First-principles data

At the GLLB-SC level, beta-germanium nitride (+3.6% shear strain between [1-100] and [11-20]) shows a calculated band gap Eg of 3.79 eV.

According to r²SCAN+D3(BJ), ReMoS2Te2 in Cm, No. 8 (+2.4% shear strain between [001] and [010]) has a calculated band gap Eg of 0.00 eV.

At the DFT (r2SCAN) level, CuAg in P4/mmm, No. 123 (-1.5% uniaxial strain along [110]) shows a calculated band gap Eg of 0.00 eV.

According to hybrid DFT (HSE06), trirutile VTa2O6 (+2% biaxial strain in the (100) plane) (remark: not the ground state) has a calculated band gap Eg of 1.33 eV.

At the DD-r²SCANH level, Bi3Ba4LiO12 in Im-3m, No. 229 shows a calculated band gap Eg of 2.53 eV.

According to DFT (LDA), Al4SnRhSc in P4/mmm, No. 123 (on the lattice of ScRhGaAl4) has a calculated band gap Eg of 0.00 eV.

According to AM05, SnAlFe6 in P4/mmm, No. 123 has a calculated band gap Eg of 0.00 eV.

According to hybrid DFT (HSE06), Mo2W2SeTe7 in Cm, No. 8 has a calculated band gap Eg of 1.17 eV.

At the vdW-DF-cx level, Cu5La in F-43m, No. 216 shows a calculated band gap Eg of 0.00 eV. In the lab, Cu5La (Haucke compound, P6/mmm) shows a band gap of 0 eV (a metal, no gap).

At the BEEF-vdW level, Cs5KSb2 in P-6m2 shows a calculated band gap Eg of 0.00 eV.

At the r²SCAN-L level, PbAs in C2/m (-4.5% uniaxial strain along [001]) shows a calculated band gap Eg of 0.00 eV.

At the LMBJ level, Al10MgO16 in R3m, No. 160 (+1.6% uniaxial strain along [1-100], other dimensions held) shows a calculated band gap Eg of 6.62 eV.

According to hybrid DFT (HSE06), Pb3SeTe2 in P-3m1, No. 164 has a calculated band gap Eg of 1.02 eV.

According to evGW@r²SCAN, CaAg2S2 in P-3m1 (at 20 GPa) has a calculated band gap Eg of 2.35 eV.

According to hybrid DFT (HSE06), Mo2CuZnO8 in P-1, No. 2 (at 16 GPa) has a calculated band gap Eg of 2.61 eV.

According to TASK, AlGaP2Te4Se4 in P1 (+1% uniaxial strain along [100], other dimensions held) has a calculated band gap Eg of 1.53 eV.

At the sX-LDA level, Cd3BN3 in P4/mmm, No. 123 shows a calculated band gap Eg of 0.00 eV.

According to HSEsol, HfZr2Pd4Ge2Si2 in Immm has a calculated band gap Eg of 0.00 eV.

At the hybrid DFT (HSE06) level, Mg3Cd4S2Se5 in R3m, No. 160 (+1.2% biaxial strain in the (11-20) plane) shows a calculated band gap Eg of 0.81 eV.

At the hybrid DFT (HSE06) level, BiCoRh2 in I4/mmm, No. 139 (spins up-up-down) shows a calculated band gap Eg of 0.00 eV.

At the DFT (r2SCAN) level, A15 AuZr3 in Pm-3n, No. 223 (+1.5% biaxial strain in the (111) plane) shows a calculated band gap Eg of 0.00 eV. Measurements on unstrained AuZr3 (Pm-3n) find a band gap of 0 eV (a metal, no gap).

At the DFT (r2SCAN) level, HfZrO4 in R-3m, No. 166 shows a calculated band gap Eg of 3.98 eV.

At the TPSS level, Ba5Sn in P4/mmm shows a calculated band gap Eg of 0.00 eV.

At the PBEsol+SOC level, PdCr2Te6 in P-31m, No. 162 (at 2 GPa) shows a calculated band gap Eg of 0.00 eV.

At the AM05 level, LiGeBiTe3 in P3m1, No. 156 shows a calculated band gap Eg of 0.88 eV.

At the evGW0@r²SCAN level, ZnHg2BeTe4 in R3m, No. 160 shows a calculated band gap Eg of 1.15 eV.

According to r²SCAN0, AgS2TaO7 in Cmcm, No. 63 has a calculated band gap Eg of 4.55 eV.

At the DFT (PBEsol) level, Zr3PtS6Se2 in R-3m, No. 166 (+0.8% uniaxial strain along [0001]) (remark: doubtful: the gap is so narrow that the bands may be crossed or inverted) shows a calculated band gap Eg of 0.10 eV.

At the DFT (PBEsol) level, BiIn3Ni2 in Fmm2, No. 42 (on the lattice of Ag2In3Bi) shows a calculated band gap Eg of 0.00 eV.

At the TM level, Pt3AuY2 in P4mm, No. 99 (on the lattice of Y2AuAg3) shows a calculated band gap Eg of 0.00 eV.

At the SCAN level, WV2CrN4 in P3m1, No. 156 (P3m1 order with 14% unlike pairs) shows a calculated band gap Eg of 0.00 eV.

At the MS-PBEl level, iron(II) oxide (FeO) in P63/mmc, No. 194 (spins parallel) shows a calculated band gap Eg of 0.00 eV.